1. SrCr2O4 in P21/m: r²SCAN+U separation of the two highest valence bands in the VBM spin channel 0.06 eV
2. Ta<sub>2</sub>Nb<sub>10</sub>RhAu<sub>3</sub> in Pmmm: r2SCAN absorption cross section per particle volume (C<sub>abs</sub>/V) for a small sphere immersed in water, 400 to 700 nm 10 μm²/μm³, absorption cross section per particle volume (C<sub>abs</sub>/V) for a small sphere immersed in water, 700 to 1350 nm 3.1 μm²/μm³
3. Hf<sub>3</sub>Al<sub>2</sub>N in P4<sub>1</sub>32: r2SCAN bulk modulus 159 GPa
4. CuInAl4S8 in R3m: r2SCAN electron effective mass m* 0.48 m_e